compound  theory  remark  result
amorphous AsSbTeSe (atomic ratio As:Sb:Te:Se = 5:25:45:25)  r2SCAN+rVV10  a learned potential made the glass; this method failed its lab check; its conductivities tend to be low  Allen-Feldman thermal conductivity at 100 K 0.138 W/m-K; Allen-Feldman thermal conductivity at 150 K 0.143 W/m-K; Allen-Feldman thermal conductivity at 200 K 0.146 W/m-K; Allen-Feldman thermal conductivity at 250 K 0.147 W/m-K; Allen-Feldman thermal conductivity at 400 K 0.148 W/m-K; Allen-Feldman thermal conductivity at 500 K 0.148 W/m-K
amorphous In–Zn–W–O (23.4 at.% In, 9.2 at.% Zn, 5.8 at.% W and 61.6 at.% O)  r2SCAN+rVV10  a learned potential made the glass; this method failed its lab check; its conductivities tend to be low  Allen-Feldman thermal conductivity at 100 K 0.427 W/m-K; Allen-Feldman thermal conductivity at 150 K 0.552 W/m-K; Allen-Feldman thermal conductivity at 200 K 0.637 W/m-K; Allen-Feldman thermal conductivity at 250 K 0.694 W/m-K; Allen-Feldman thermal conductivity at 400 K 0.782 W/m-K; Allen-Feldman thermal conductivity at 500 K 0.808 W/m-K
amorphous Hf–La–Si–O (25.4 at.% Hf, 5.8 at.% La, 3.1 at.% Si and 65.7 at.% O)  r2SCAN+rVV10  a learned potential made the glass; this method failed its lab check; its conductivities tend to be low  Allen-Feldman thermal conductivity at 100 K 0.396 W/m-K; Allen-Feldman thermal conductivity at 150 K 0.538 W/m-K; Allen-Feldman thermal conductivity at 200 K 0.644 W/m-K; Allen-Feldman thermal conductivity at 250 K 0.721 W/m-K; Allen-Feldman thermal conductivity at 400 K 0.844 W/m-K; Allen-Feldman thermal conductivity at 500 K 0.882 W/m-K
amorphous GeTeS (atomic ratio Ge:Te:S = 21:35:44)  r2SCAN+rVV10  a learned potential made the glass; the alloy has partly unmixed; this method failed its lab check; its conductivities tend to be low  Allen-Feldman thermal conductivity at 100 K 0.127 W/m-K; Allen-Feldman thermal conductivity at 150 K 0.138 W/m-K; Allen-Feldman thermal conductivity at 200 K 0.143 W/m-K; Allen-Feldman thermal conductivity at 250 K 0.147 W/m-K; Allen-Feldman thermal conductivity at 400 K 0.151 W/m-K; Allen-Feldman thermal conductivity at 500 K 0.152 W/m-K
amorphous Si–Ca–O–N (35.2 at.% Si, 4.8 at.% Ca, 29.4 at.% O and 30.6 at.% N)  r2SCAN+rVV10  a learned potential made the glass; this method failed its lab check; its conductivities tend to be low  Allen-Feldman thermal conductivity at 600 K 1.29 W/m-K
amorphous Ta45Te55 oxide  r2SCAN+rVV10  a learned potential made the glass; this method failed its lab check; its conductivities tend to be low  Allen-Feldman thermal conductivity at 600 K 0.635 W/m-K
amorphous Zr–Ti–Hf–Mg–O (16.3 at.% Zr, 10.7 at.% Ti, 3.8 at.% Hf, 3.8 at.% Mg and 65.4 at.% O)  r2SCAN+rVV10  a learned potential made the glass; this method failed its lab check; its conductivities tend to be low  Allen-Feldman thermal conductivity at 100 K 0.482 W/m-K; Allen-Feldman thermal conductivity at 150 K 0.708 W/m-K; Allen-Feldman thermal conductivity at 200 K 0.872 W/m-K; Allen-Feldman thermal conductivity at 250 K 0.989 W/m-K; Allen-Feldman thermal conductivity at 400 K 1.17 W/m-K; Allen-Feldman thermal conductivity at 500 K 1.23 W/m-K
amorphous Si–O–Na (24.1 at.% Si, 57.4 at.% O and 18.5 at.% Na)  r2SCAN+rVV10  a learned potential made the glass; this method failed its lab check; its conductivities tend to be low  Allen-Feldman thermal conductivity at 600 K 0.934 W/m-K